DFT results

DFT-r2SCAN gives Pt3AuB (R-3m) a V/N of 14.6 A^3/atom.
GW (G₀W₀@r²SCAN) gives Ba2LaTaO6 (R-3) a calculated E_gap of 5.61 eV.